Crystal & Space group & System & Method & Remark & Calculated band gap [eV] & experiment \\
\hline
AgC4N3 & Ima2 & - & rVV10 & - & 3.28 & - \\
TaNb$_6$ & I4/mmm & - & HISS & - & 0.00 & - \\
Mo$_2$C & R-3m & - & PBEsol+DMFT & - & 0.00 & Mo2C (hexagonal, L'3 type, P63/mmc): band gap 0 eV (a metal, no gap) \\
CoNi$_2$Al$_2$ & I4/mmm & - & HSE06 hybrid DFT & - & 0.00 & - \\
YScCS (11-20) & P6$_3$mc & 7.1 Å thick layer & DFT (PBEsol) & - & 0.84 & - \\
Ba3Ge4 & Immm & (010) surface, 12.4 Å film & r2SCAN meta-GGA & - & 0.00 & - \\
ScZnIn (10-10) & P-62m & 13.1 Å thick layer & r2SCAN+SOC & - & 0.00 & - \\
MnPd$_3$Al$_4$ (110) & P4/mmm & 6.3 Å thick layer & HSE06 hybrid DFT & - & 0.00 & - \\
Ir$_2$In$_3$ (0001) & P-3m1 & 5.5 Å thick layer & HSE06 hybrid DFT & - & 0.00 & - \\
CrRh (110) & P4/mmm & 7.4 Å thick layer & DFT (PBEsol) & doubtful & 0.00 & - \\
SrBF5 & Amm2 & - & GW (G0W0@HSE06) & - & 11.35 & - \\
Sr$_2$PbSnO$_6$ (010) & P2$_1$/c & 5.9 Å thick layer & HSE06 hybrid DFT & - & 2.76 & - \\